1. amorphous organosilicate dielectric (SiCOH) averaging 0.33 methyl groups per silicon atom (simulated as Si30C10O55H30), one N2 molecule, at one cell's bottleneck, centred 1.34 Å from the nearest atom of the undisturbed glass, closest contact N to H 2.47 Å: PBE0-D3(BJ) on r²SCAN+rVV10 geometries (remark: not checked against measurements; the glass is a bond-switching model; a structure isn't fully relaxed) diffusion energy barrier ΔE_diff (top of the easiest pathway through the glass, with the lowest-energy site as zero) 0.78 eV
2. hydrogenated amorphous carbon (a-C:H) with 36% H (modelled as C96H54), one triplet O2 molecule, at one cell's bottleneck, in a ring of 26 C atoms, centred 1.43 Å from the nearest atom of the undisturbed glass, closest contact O to H 1.70 Å: r²SCAN on r²SCAN+rVV10 geometries (remark: not checked against measurements; the glass is a bond-switching model; the search can miss sites where the gas takes an electron or reacts; another electronic state may be lower) diffusion energy barrier ΔE_diff (top of the easiest pathway through the glass, with the lowest-energy site as zero) 2.00 eV
3. a-Si:H with 10 at.% H (H12Si108 model), one NH3 molecule, at one cell's bottleneck, in a ring of 12 Si atoms, centred 2.25 Å from the nearest atom of the undisturbed glass, closest contact H to H 1.79 Å: r²SCAN+rVV10 (remark: not checked against measurements; a learned potential made the glass; bonds of the glass change; for the intact gas, which may also react with the glass; another electronic state may be lower; a lower path may be missing; counted from a lower form of the glass) diffusion energy barrier ΔE_diff (top of the easiest pathway through the glass, with the lowest-energy site as zero) 3.86 eV
4. amorphous SiN:H network in which H makes up 20% of the atoms (Si44N62H26 cell), one NO molecule, at one cell's bottleneck, in a ring of 9 Si and 9 N atoms, centred 1.69 Å from the nearest atom of the undisturbed glass, closest contact O to H 1.93 Å: r²SCAN+rVV10 (remark: not checked against measurements; the glass is a bond-switching model; the search can miss sites where the gas takes an electron or reacts; for the intact gas, which may also react with the glass; a lower site may be missing) diffusion energy barrier ΔE_diff (top of the easiest pathway through the glass, with the lowest-energy site as zero) 0.96 eV
5. methyl-terminated OSG (SiCOH) with Me/Si ≈ 0.67 (Si27C18O45H54 cell), one NO molecule: r²SCAN on r²SCAN+rVV10 geometries (remark: not checked against measurements; the glass is a bond-switching model; the search can miss sites where the gas takes an electron or reacts; in some cells one of the path's saddles is unconfirmed, so the barrier may be too low, or the top is approximate, as no saddle converged, or what the saddle joins is unconfirmed, or a structure isn't fully relaxed) migration barrier from the lowest-energy site to the highest saddle point on the most favorable path through the glass, median across 5 simulation cells 0.34 eV
6. a-SiCN:H (21 at.% H, Si46N32C26H28), one N2 molecule: PBE0-D3(BJ) on r²SCAN+rVV10 geometries (remark: not checked against measurements; the glass is a bond-switching model; for the intact gas, which may also react with the glass; may be too low, as a cell with no path isn't counted; in some cells the gas only turns or shifts at the saddle, or the gas is partly an ion, which semilocal DFT favours, or counted from a lower form of the glass, or the top is approximate, as no saddle converged) migration barrier from the lowest-energy site to the highest saddle point on the most favorable path through the glass, median across 4 simulation cells 1.96 eV
7. a-SiO2 (normal density, bond-switching model), one triplet O2 molecule: r²SCAN on r²SCAN+rVV10 geometries (remark: the same calculation in r2SCAN+rVV10 missed its lab check on average over such films; the glass is a bond-switching model; the search can miss sites where the gas takes an electron or reacts; in some cells a structure isn't fully relaxed) migration barrier from the lowest-energy site to the highest saddle point on the most favorable path through the glass, median across 5 simulation cells 0.75 eV